Calculated properties

According to vdW-DF2, Pd substituting for Cu in NbRh2Cu [P4/mmm] (1 in 8) (remark: doubtful: it includes the strain energy of another functional's geometry) has a substitutional energy of -0.26 eV.
According to r2SCAN+rVV10, Ag substituting for Cu in Ti6RhCu [Fmmm] (1 in 4) (remark: doubtful: it includes the strain energy of another functional's geometry) has a substitutional energy of 0.52 eV.
According to mBEEF, the Sb$_{Se}$ defect in stannite-type CZTSe (1 out of 16) (remark: doubtful: it includes the strain energy of another functional's geometry) has a substitutional energy of 1.24 eV.
According to BEEF-vdW, the Sc$_{Ta}$ defect (site 1 of 2) in 4Hb-tantalum diselenide (1 out of 16) (remark: doubtful: the cells may differ in a second way, such as a distortion that only some of them made, so their differences needn't come from the stated change) has a substitutional energy of -1.89 eV.